Computed values

| Formula | Space group | expt. | Theory | Result |
|---|---|---|---|---|
| Ba2SrSbN | Cmcm | - | DFT-HSE06 | computed direct gap E$_{g}$^dir 1.38 eV |
| BiI2Cl | Immm | - | DFT-HSE06 | computed direct gap E$_{g}$^dir 2.28 eV |
| Cs3H(SH)2 | C2 | - | DFT-HSE06 | computed direct gap E$_{g}$^dir 4.24 eV |
| sodium metagallate | I-42d | NaGaO2 (β-NaFeO2 type, Pna21): density = 3.91 g/cm³ | DFT-HSE06 | computed direct gap E$_{g}$^dir 4.53 eV; crystal density 3.97 g/cm3; E$_{compound}$ − E$_{competing}$ phases 10 meV per atom |